{"formula": "Ta₃N₅ (amorphous)", "case": "reaction Ta-N + HBr → Ta-Br + H-N of one molecule with one Ta-N bond, reaction product at a typical 2.12 Å bond, attacked Ta 6-fold coordinated by N, leaving N bound to 4 Ta at 88°, 99° and 171° to the bond", "xc": "r2SCAN+rVV10", "remark": "a learned potential made the glass; other bonds change too", "Bader charge of the attacked Ta [e]": 2.50, "Bader charge of the leaving N [e]": -1.44, "Bader charge of the molecule's Br [e]": -0.50, "Bader charge of the transferred H [e]": 0.44}
{"formula": "monoclinic zirconia", "sg": "P2₁/c", "case": "Ga substituting for Zr (Ga_Zr), charge state -1", "xc": "HSE06 (partly with r2SCAN force constants) + T-matrix", "remark": "not checked against measurements; the defect's scattering is probably a little low; a charged defect's resonance can depend on the cell's size; the host's anharmonic force constants fit less well than usual", "lowest resonant phonon-scattering frequency (sharp or broad, from the scattering phase shifts) [THz]": 3.0}
{"formula": "near-interface indium dangling bond (backed by two phosphorus atoms and one oxygen atom) in a stack of Al₂O₃ on indium-terminated InP(001)", "case": "0.4 Å into the InP from interface 2, the lower cation-terminated (001) face of InP against Al2O3, total charge 0, reaction: In-H + H2O → In-OH + H2", "xc": "RPBE", "remark": "one path at one site in one model; an end point may not be fully relaxed; the path dips below its start; not checked against measurements", "forward barrier [eV]": 0.72, "reaction energy (final less initial state) [eV]": -0.58}
{"formula": "the reaction Al(iPr-amd)(CH3)* → Al(iPr-amd)* + CH3* on Al-terminated NiAl(100)", "case": "iPr-amd: N,N'-diisopropylacetamidinate", "xc": "rev-vdW-DF2", "remark": "this method puts whole depositions too far uphill", "reaction energy (each species adsorbed separately) [eV]": -0.02}